First-principles data

amorphous Si50La41Mg9 oxide by HSE06 (remark: a learned potential made the glass) => computed gap with tail states 5.823 eV
amorphous Al59Y35Si6 oxide by HSE06 (remark: a learned potential made the glass) => computed gap with tail states 5.257 eV
melt-quenched amorphous Mg0.43Si0.31Al0.26O1.44 by HSE06 (remark: a learned potential made the glass) => computed gap with tail states 4.953 eV
melt-quenched amorphous Mg0.63Si0.37O1.37 by HSE06 (remark: a learned potential made the glass) => computed gap with tail states 5.300 eV